First-principles data

formula & system & functional & remark & result \\
\hline
(101)-oriented α-cristobalite SiO$_{2}$ capped with 4.9 NH$_{2}$ per nm² of surface & reaction BuSH → SBu* + H* (by S-H scission, opening one of the surface's Si-O bonds; BuSH = butanethiol), supercell area 1.63 nm², p$_{gas}$ = 10 Pa & transition-state theory on rev-vdW-DF2//r2SCAN+rVV10 & this method missed its lab check on sticking probabilities; the slab has a lower form; the surface is metastable, as it has a lower form; with estimated vibrations & log10 of the rate constant of the reaction from the adsorbed state in s⁻¹ (250 °C) -8.0 \\
non-crystalline Al$_{2}$O$_{3}$ with 7.2 surface OH groups per square nanometer & reaction MoOF4 → MoOF3* + F* at a full inhibitor layer of bis(dimethylamino)dimethylsilane (bound by SiMe2(NMe2)2 + H* → SiC4H12N* + C2H7N; 1.8 per nm²), supercell area 1.11 nm², p$_{gas}$ = 10 Pa & transition-state theory on HSE06-D3(BJ)//r2SCAN+rVV10 & not checked against measurements; from a constrained structure, not a true saddle; one patch of a glass that a learned potential made; the slab has a lower form; the top may be a constrained point on the way into the layer; with estimated vibrations & log10 of the rate constant of the reaction from the adsorbed state in s⁻¹ (400 °C) 4.9 \\
non-crystalline HfO$_{2}$ with 6.7 surface OH groups per square nanometer & reaction [C4H9S]* + HfCl4 → Cl* + [C4H9S]HfCl3 at a full inhibitor layer of butanethiol (bound by BuSH + OH* → C4H9S* + H2O; 3.3 per nm²), supercell area 1.19 nm², p$_{gas}$ = 10 Pa & transition-state theory on ωB97M-V//r2SCAN+rVV10 & not checked against measurements; from a constrained structure, not a true saddle; one patch of a glass that a learned potential made; the products lie above the transition state; with estimated vibrations & log10 of the rate constant of the reaction from the adsorbed state in s⁻¹ (250 °C) 1.7 \\
a-Si$_{3}$N$_{4}$ with 4.3 NH$_{2}$/nm² and 4.3 NH/nm² & reaction N-H* + HfCl4 → N-HfCl3* + HCl at a full inhibitor layer of trichloro(propyl)silane (bound by Si(nPr)Cl3 + H* → SiC3H7Cl2* + HCl; 2.6 per nm²), less one molecule per cell,, supercell area 1.16 nm², p$_{gas}$ = 10 Pa & transition-state theory on optB88-vdW//r2SCAN+rVV10 & not checked against measurements; an unconfirmed saddle; its edge-sharing tetrahedra may be unusually reactive; one patch of a glass that a learned potential made; the slab has a lower form; with estimated vibrations & log10 of the rate constant of the reaction from the adsorbed state in s⁻¹ (250 °C) -2.3 \\
clean (100) surface of TiN & reaction Ru(chd)(CO)3 → Ru(chd)(CO)2* + CO* (Ru(chd)(CO)3 = tricarbonyl(1,3-cyclohexadiene)ruthenium) at a full inhibitor layer of butanal (bound by butanal → C4H7O* + ½ H2; 5.6 per nm²), supercell area 1.78 nm², p$_{gas}$ = 10 Pa & transition-state theory on optB88-vdW//r2SCAN+rVV10 & not checked against measurements; a structure isn't fully relaxed; from a constrained structure, not a true saddle; its electronic state is in doubt; with estimated vibrations & log10 of the rate constant of the reaction from the adsorbed state in s⁻¹ (250 °C) -39.9 \\
Cu(111) (clean surface) & reaction Hf(NMe2)4 → Hf(NMe2)3* + NMe2* (Hf(NMe2)4 = tetrakis(dimethylamido)hafnium) at a full inhibitor layer of hexafluoroacetylacetone (enol) (bound by Hhfac → C5HO2F6* + ½ H2; 2.7 per nm²), less one molecule per cell,, supercell area 1.48 nm², p$_{gas}$ = 10 Pa & transition-state theory on optB88-vdW//r2SCAN+rVV10 & not checked against measurements; the inhibitors move aside, over an unknown barrier; with estimated vibrations & log10 of the rate constant of the reaction from the adsorbed state in s⁻¹ (250 °C) -7.9 \\
non-crystalline TiO$_{2}$ with 4.1 surface OH groups per square nanometer & reaction O-[C3H9Si]* + MoO2Cl2 → O-MoOCl2(O[C3H9Si])* at a full inhibitor layer of (dimethylamino)trimethylsilane (bound by SiMe3(NMe2) + H* → SiC3H9* + C2H7N; 3.4 per nm²), less one molecule per cell,, supercell area 1.46 nm², p$_{gas}$ = 10 Pa & transition-state theory on optB88-vdW//r2SCAN+rVV10 & not checked against measurements; one patch of a glass that a learned potential made; with estimated vibrations & log10 of the rate constant of the reaction from the adsorbed state in s⁻¹ (400 °C) 1.4 \\
Mo(110) (clean surface) & reaction Si(OH)(OtBu)3 → Si(OtBu)3* + OH* (Si(OH)(OtBu)3 = tris(tert-butoxy)(hydroxy)silane), supercell area 1.12 nm², p$_{gas}$ = 10 Pa & transition-state theory on rev-vdW-DF2//r2SCAN+rVV10 & this method missed its lab check on sticking probabilities; crowded by its periodic images; the adsorbed molecule has a nearly broken bond & log10 of the rate constant of the reaction from the adsorbed state in s⁻¹ (250 °C) 12.9 \\
AlN(0001) with 3/4 ML NH$_{2}$ and 1/4 ML NH$_{3}$ on the top-layer Al atoms & reaction N-H* + HfCp(OMe)3 → N-Hf(OMe)3* + CpH (HfCp(OMe)3 = (cyclopentadienyl)trimethoxohafnium), supercell area 1.00 nm², p$_{gas}$ = 10 Pa & transition-state theory on optB88-vdW//r2SCAN+rVV10 & r2SCAN+rVV10 missed its lab check on sticking probabilities; a lower path may exist; the polar slab has an unscreened field; with estimated vibrations & log10 of the rate constant of the reaction from the adsorbed state in s⁻¹ (250 °C) -4.8 \\
hydroxylated ($\bar{1}$11) surface of monoclinic ZrO$_{2}$, with 4.5 bridging OH groups per nm² & reaction [C4H8O]H* + Ru(EtCp)2 → [C4H8O]Ru(EtCp)* + EtCpH (Ru(EtCp)2 = bis(ethylcyclopentadienyl)ruthenium) at a full inhibitor layer of butanal (bound by butanal + H* → C4H9O*; 3.0 per nm²), less one molecule per cell,, supercell area 1.33 nm², p$_{gas}$ = 10 Pa & transition-state theory on HSE06-D3(BJ)//r2SCAN+rVV10 & not checked against measurements; an unconfirmed saddle; with estimated vibrations & log10 of the rate constant of the reaction from the adsorbed state in s⁻¹ (250 °C) -17.0 \\
bare Ru(0001) & reaction MoO2Cl2 → MoO2Cl2* (between the inhibitors) at a full inhibitor layer of (dimethylamino)trimethylsilane (bound by SiMe3(NMe2) → SiC5H14N* + ½ H2; 1.9 per nm²), 1.57 nm² cell, gas at 10 Pa & transition-state theory on rev-vdW-DF2//r2SCAN+rVV10 & not checked against measurements; a lower path may exist; from a constrained structure, not a true saddle; the inhibitors move aside, over an unknown barrier; the top may be a constrained point on the way into the layer; with estimated vibrations & log10 of the rate constant of the reaction from the adsorbed state in s⁻¹ (400 °C) 10.0 \\
amorphous WO$_{3}$ with 4.1 OH/nm² (model of the native oxide on W) & reaction BuPO3H2 → O2P(OH)Bu* + H* (by O-H scission; BuPO3H2 = butylphosphonic acid), supercell area 1.46 nm², p$_{gas}$ = 10 Pa & transition-state theory on HSE06-D3(BJ)//r2SCAN+rVV10 & r2SCAN+rVV10 missed its lab check on sticking probabilities; a lower path may exist; one patch of a glass that a learned potential made; with estimated vibrations & log10 of the rate constant of the reaction from the adsorbed state in s⁻¹ (250 °C) 8.2 \\
bare W(110) & reaction HfCp(NMe2)3 → Hf(C5H5)(NMe2)2* + NMe2* (HfCp(NMe2)3 = (cyclopentadienyl)tris(dimethylamido)hafnium) at a full inhibitor layer of 1-hexyne (bound by BuCCH → C6H9* + ½ H2; 5.4 per nm²), 1.48 nm² cell, gas at 10 Pa & transition-state theory on rev-vdW-DF2//r2SCAN+rVV10 & not checked against measurements; from a constrained structure, not a true saddle; with estimated vibrations & log10 of the rate constant of the reaction from the adsorbed state in s⁻¹ (250 °C) -87.8 \\
non-crystalline Ta$_{2}$O$_{5}$ with 4.7 surface OH groups per square nanometer & reaction [C5H7O2]* + Hf(NMe2)4 → NMe2* + [C5H7O2]Hf(NMe2)3* (Hf(NMe2)4 = tetrakis(dimethylamido)hafnium) at a full inhibitor layer of acetylacetone (enol) (bound by Hacac + OH* → C5H7O2* + H2O; 3.1 per nm²), supercell area 1.27 nm², p$_{gas}$ = 10 Pa & transition-state theory on HSE06-D3(BJ)//r2SCAN+rVV10 & not checked against measurements; an unconfirmed saddle; one patch of a glass that a learned potential made; the slab has a lower form; with estimated vibrations & log10 of the rate constant of the reaction from the adsorbed state in s⁻¹ (250 °C) -10.9 \\